Calculated properties

At the r2SCAN level, MgIrAgZn (#216) shows a real part of the dielectric constant at a wavelength of 633 nm of -10 and an imaginary relative permittivity (2nk) at 633 nm of 15.